Calculated properties

formula  space group  case  theory  result  expt.
ZrTiO4  C2  +1.5% biaxial strain in the (001) plane  MS-PBEl  volume 13.3 Å³/atom  -
Heusler-type Mn₃Si  -  -3.6% uniaxial strain along [001], other dimensions held  AM05  density of electronic states g(E) within roughly 0.2 eV on either side of the Fermi level 1.145 states/eV per atom; Fermi-surface average of vF 1.750 10⁵ m/s; spin polarization near EF 53.83 %; maximum local spin moment 1.778 μ_B; strain energy 15.33 meV atom⁻¹; uniaxial stress (+ tensile, − compressive) -12.67 GPa  unstrained Mn3Si (Heusler type, Fm-3m): ordered moment = 2 μB (for Mn, Mn I site, approximate)